Simulation summary

| formula | symmetry | method | result |
|---|---|---|---|
| Co$_{2}$ZrHf$_{2}$ | P4/mbm, tetragonal | r2SCAN meta-GGA | average Bader volume of Hf 15.3 Å^3; average Bader volume of Zr 17.8 Å^3; average Bader volume of Co 19.0 Å^3 |
| V4ZnSnC2 | P-6m2 | r2SCAN meta-GGA | 5p-projected electron count per Sn site in the occupied bands 2.8; 2p-projected electron count per C site in the occupied bands 3.3; centroid of the occupied C 2p PDOS (E$_{F}$ = 0) -4.50 eV |
| NpRb$_{4}$Se$_{5}$ | I4, tetragonal | r2SCAN+rVV10 | ρλ along the worst axis 224 ×10⁻¹⁶ Ω m²; current spin polarization 100 % |
| FrP$_{3}$O$_{8}$ | P$\bar{3}$, trigonal | r2SCAN meta-GGA | B$_{0}$ 52 GPa |
| K3LiIrO4 | C2/c | r2SCAN meta-GGA | hull distance 0.0 meV/atom; E$_{coh}$ 4.03 eV/atom; ρ$_{calc}$ 4.31 g cm⁻³; formation energy E$_{f}$ calculated with spin–orbit coupling (SOC) -1.517 eV/atom |
| Cr$_{8}$Fe$_{2}$NiCuS$_{16}$ | R3m, rhombohedral | r2SCAN meta-GGA | hull distance 0.0 meV/atom; E$_{coh}$ 4.25 eV/atom; ρ$_{calc}$ 3.98 g cm⁻³ |
| IrRh$_{2}$W | Ama2, orthorhombic | r2SCAN meta-GGA | DOS at E$_{F}$ with SOC 0.68 per eV per atom; binding energy per atom relative to free atoms (SOC included) 6.44 eV/atom |
| alpha-Tb$_{2}$Si$_{2}$O$_{7}$ | - | r2SCAN meta-GGA | average Bader volume of Tb 13.6 Å^3; average Bader volume of Si 2.8 Å^3; average Bader volume of O 14.2 Å^3 |
| S$_{8}$O | Pca2$_{1}$, orthorhombic | r2SCAN+rVV10 | average QTAIM charge of S 0.16 e; average QTAIM charge of O -1.24 e |
| C$_{13}$H$_{14}$AgClN$_{2}$O$_{4}$S$_{2}$ | P$\bar{1}$, triclinic | r2SCAN+rVV10 | 4d-projected electron count per Ag site in the occupied bands 9.8; centre of gravity of the occupied Ag 4d states with respect to the top of the valence band -2.31 eV; 2p-projected electron count per C site in the occupied bands 2.8; centre of gravity of the occupied C 2p states with respect to the top of the valence band -5.41 eV; 2p-projected electron count per O site in the occupied bands 4.7; centre of gravity of the occupied O 2p states with respect to the top of the valence band -3.89 eV |
| MoBr$_{3}$ | P6$_{3}$/mcm, hexagonal | r2SCAN+U+rVV10 | net magnetization 0.00 μ_B/atom |
| Ni$_{2}$Ca$_{2}$Ge | Fdd2, orthorhombic | r2SCAN meta-GGA | C44 22.0 GPa; C55 33.3 GPa; C66 41.0 GPa |
| C$_{14}$H$_{14}$O$_{3}$P$_{2}$S | P$\bar{1}$, triclinic | r2SCAN+rVV10 | hole effective mass m$_{h}$* at 10° from [100] 7.0 m_e; hole effective mass m$_{h}$* at 18° from [010] 13 m_e |
| MnBaC | P4/nmm, tetragonal | r2SCAN+rVV10 | logarithmic volume derivative of the magnetic moment 0.27; modulus of hydrostatic compression 53.2 GPa |
| In$_{2}$SrSe$_{4}$ | Cccm, orthorhombic | r2SCAN+rVV10 | average QTAIM charge of Sr 1.56 e; average QTAIM charge of In 1.14 e; average QTAIM charge of Se -0.96 e |
| Cu$_{3}$ScY$_{2}$ | P4/mmm, tetragonal | r2SCAN meta-GGA | abs. cross section per particle volume (small sphere in water, 400–700 nm) 29 μm²/μm³; abs. cross section per particle volume (small sphere in water, 700–1350 nm) 6.9 μm²/μm³ |
| RhPSe | Pmn2$_{1}$, orthorhombic | HSE06 hybrid DFT | calculated band gap E$_{g}$ 0.56 eV |
| Mg3Ag4 | I4/mmm | r2SCAN meta-GGA | formation energy -0.13 eV/atom |
| C$_{14}$H$_{12}$Br$_{4}$ | P$\bar{1}$, triclinic | r2SCAN+rVV10 | electron effective mass m$_{e}$* at 7° to [101] 0.76 m_e; electron mass in a direction 22° away from the perpendicular to the b–c plane 1.1 m_e; m$_{e}$* at 18° from b 2.3 m_e |
| Cs4PtTe | P4/mmm | r2SCAN shifted to the HSE06 gap | calculated offset of the absorption onset above the band gap 0.32 eV; lowest photon energy with direct absorption coefficient α$_{dir}$ ≥ 10 μm⁻¹ 3.00 eV; direct absorption coefficient at 589 nm 0.00 per μm; ideal solar cell efficiency for a 0.5 μm thick absorber with direct absorption only 11.9 % |
| Ru$_{3}$YbB$_{2}$ | P6/mmm, hexagonal | r2SCAN meta-GGA | 2p-projected electron count per B site in the occupied bands 2.3; centroid of the occupied B 2p PDOS (E$_{F}$ = 0) -3.87 eV |
| BaB$_{2}$Se$_{6}$ | Cmce, orthorhombic | r2SCAN meta-GGA | average QTAIM charge of Ba 1.54 e; average QTAIM charge of B 0.88 e; average QTAIM charge of Se -0.55 e |
| Pb$_{2}$C$_{2}$O$_{4}$Cl$_{2}$ | C2/m, monoclinic | r2SCAN meta-GGA | O quadrupolar coupling constant C$_{Q}$ (absolute value) 7.48 MHz; highest ν$_{NQR}$(O) 2.13 MHz; V$_{zz}$ at the Cl nucleus -3.73 ×10²¹ V/m²; asymmetry parameter of the electric field gradient at Cl 0.13; Cl quadrupolar coupling constant C$_{Q}$ (absolute value) 7.37 MHz; highest ν$_{NQR}$(Cl) 3.69 MHz |
| CaLaMgNbO6 | Cm | r2SCAN meta-GGA | hull distance 6 meV/atom; E$_{coh}$ 6.43 eV/atom; ρ$_{calc}$ 5.29 g cm⁻³ |